Task: estimate the r²SCAN+rVV10 result for the reaction C2H5* → H* + C2H4(g) (β-hydride elimination; the group's β H atom goes to the C atom that bore the alkyl) at two neighbouring atoms of a step's edge (C-C2H5 and C-H) on otherwise hydrogen-terminated 4H-SiC(0001) surface with steps one bilayer high (2.62 nm² surface cell) (remark: not checked against measurements).
Answer: reaction energy with products at infinite separation 0.54 eV, ΔEr to the adsorbed product state, prior to desorption 0.29 eV and ΔE_des of the gaseous product 0.24 eV

Task: estimate the PBE0-D3(BJ) result for gaseous WF6.
Answer: interatomic distance between the central tungsten atom and the fluorine atom of the ligand 1.831 Å, intrinsic atomic orbital charge on the central W 2.49 e and net Bader charge on the W center 3.57 e